## Ba5SrLa2In8 in I4/mmm, tetragonal, (100) plane strained biaxially by +2%
PET-OMat-S (machine-learned potential) results
energy relative to the unstrained cell: 5.260 meV/atom
mean in-plane stress, positive in tension: 1.144 GPa

## Ni9ZnSi2 in P4/mmm
GGA-PBEsol results
volume: 10.5 Å³/atom

## Sn3Ge2 in Cm, monoclinic
r²SCAN results
volume: 24.1 Å³/atom

## Ga4NAsSb2 in P3m1
HSE results
remark: doubtful: it includes the strain energy of another functional's geometry
formation energy: 0.01 eV/atom

## SrAuAl2Ge in I4mm, tetragonal, under an applied pressure of 1 GPa
DFT-LDA results
density of states within about 0.2 eV of the Fermi level: 0.255 states/eV per atom

## Fe4MnPdPt4Ni2 in P4mm, tetragonal
PET-OMat-S (machine-learned potential) results
remark: without LO-TO splitting
highest zone-center phonon: 255 cm-1

## NbZr2C2 in Immm, orthorhombic
RPA@r²SCAN results
formation energy: -0.73 eV/atom

## Ag2SiSeTe2 in Cmc21, orthorhombic
PET-OMat-S+D3(BJ) (machine-learned potential) results
lowest optical phonon at the zone centre (negative if imaginary): 14.60 cm⁻¹

## Mn2FePb3 in Cmmm, orthorhombic
r²SCAN results
remark: doubtful
shear modulus (Hill average): 30.37 GPa
Young's modulus (Hill average): 76.99 GPa
orbital moment of the most magnetic element: 0.050 μB
Poisson's ratio (Hill average): 0.268
longitudinal speed of sound in a polycrystal: 3.128 km/s
transverse speed of sound in a polycrystal: 1.762 km/s

## hexagonal GeSb4Te7, under +4.5% shear between [11-20] and [1-100]
DFT-LDA results
theoretical band gap: 0.00 eV
lab value: GeSb4Te7 (amorphous): optical gap 0.5 eV (film, optical transmission)

## K2BaSnI6 in R3, rhombohedral
GGA-PBEsol results
remark: doubtful
hole mass (harmonic mean over directions): 1.661 m_e

## GaAl4AsSb4 in Imm2, orthorhombic
GGA-PBEsol results
electron effective mass: 0.08 m_e